Simulation summary

antifluorite Na2O by HSE06 → theoretical direct band gap 3.54 eV
monoclinic Ca3Si2P4 (P21/c, no. 14) by HSE06 → theoretical direct band gap 1.53 eV